Simulation summary

DFT (r2SCAN) predicts that Sc2Mg2PtCuZn2 (space group P-4m2, no. 115) has a wavelength (dip in reflectance) of 450 nm and a reflectance (dip in reflectance) of 36 %.